Computed values

a shorted capacitor of wurtzite Al0.67Sc0.33N (0001) between Hf-ended HfN(111) electrodes, 8 cation planes thick, ordered alloy with zigzag chains of the rarer cation, rock-salt HfN strained to fit the film, abrupt single-domain model, at the interface that the polarization points away from
functional: r2SCAN+rVV10
remark: not checked against measurements
Al(film)–Hf(electrode) contacts per unit interface area: 21.7 per nm²
shortest contact distance between film Al and electrode Hf atoms: 3.21 Å
mean contact distance between the film's aluminum and the electrode's hafnium atoms: 3.23 Å